Computed values

Within r2SCAN, an In atom (neighbours O at 2.08, 2.09, 2.10 and 2.18 Å; nearest metal Ga at 2.96 Å; 1.67 Å from the defect) with the most spin in its sphere at an O vacancy with one H 4.0 Å away (charge 0; as H on metal; the missing O was bonded to 2 In and 2 Ga; the metals nearest to the vacant site are In at 1.7 Å, Zn at 1.8 Å, Ga at 2.2 Å, Ga at 3.2 Å and Ga at 3.6 Å) in a-InGaZnO (In:Ga:Zn = 2:3:1) (remark: a learned potential made the glass; it may ionize in a larger cell; this form is never the stable one in HSE06) is found to have a local s spin magnetization inside the PAW sphere of 0.054 electrons, a spin-up minus spin-down p occupancy of the atom's PAW sphere of 0.057 electrons and a local d spin magnetization in the PAW sphere of 0.018 electrons.